gas-phase ligand-exchange reaction WH(O)2Cl + AlH3 → WH2(O)2 + AlH2Cl
functional: ωB97M-V//ωB97X-D3(BJ)
remark: not checked against measurements
enthalpy of the singlet transition state for step 2 of 2 relative to the separated reactants at 298 K: -127.8 kJ/mol

gas-phase reaction of Rh(CH2CHCH2)(CO) with H2S giving the oxidative-addition product RhH(CH2CHCH2)(SH)(CO)
functional: ωB97M-V//ωB97X-D3(BJ)
remark: this method missed its lab check on activation energies; part of the path wasn't followed, so the barrier may be higher
singlet TS enthalpy at 298 K with respect to the isolated reactants: -80.1 kJ/mol

gas-phase ligand transfer Pt(CH3)2(1,5-cod) + SiH2I2 → Pt(CH3)(1,5-cod)I + SiH2ICH3, cod: 1,5-cyclooctadiene
functional: r²SCAN-D4//ωB97X-D3(BJ)
remark: not checked against measurements; part of the path wasn't followed, so the barrier may be higher
enthalpy of the singlet transition state for step 1 of 2 relative to the separated reactants at 298 K: 83.0 kJ/mol

the gas-phase ligand exchange Mo(CH3)Cl4 + Al(CH3)3 → Mo(CH3)2Cl3 + Al(CH3)2Cl
functional: PW6B95-D3(BJ)//ωB97X-D3(BJ)
remark: not checked against measurements
relative enthalpy of the transition state at 298 K, doublet path, step 2/2, versus separated reactants: -74.5 kJ/mol

the gas-phase ligand exchange Rh(Me-amd)(CO)2 + Al(CH3)3 → Rh(CH3)(CO)2 + Al(Me-amd)(CH3)2, Me-amd: N,N'-dimethylacetamidinate
functional: PBE0-D3(BJ)//ωB97X-D3(BJ)
remark: not checked against measurements; one step's saddle wasn't found in DFT
enthalpy of the singlet transition state for step 1 of 2 relative to the separated reactants at 298 K: -51.7 kJ/mol

the gas-phase protolysis Rh(NH2)2Cl + NH3 → Rh(NH2)3 + HCl
functional: CCSD(T)//ωB97X-D3(BJ)
remark: the same calculation in ωB97M-V missed its lab check on activation energies; DFT didn't confirm the whole path; the saddle lies below the separated products; part of the path wasn't followed, so the barrier may be higher; its basis overbinds saddles with such heavy atoms, so the barrier is probably too low
singlet TS enthalpy at 298 K with respect to the isolated reactants: 45.7 kJ/mol

gas-phase ligand-exchange reaction RhCl3 + Ga(CH3)3 → Rh(CH3)Cl2 + Ga(CH3)2Cl
functional: r²SCAN-D4//ωB97X-D3(BJ)
remark: not checked against measurements; a ground state's spin is unsure
enthalpy of the singlet transition state for step 2 of 2 relative to the separated reactants at 298 K: -121.9 kJ/mol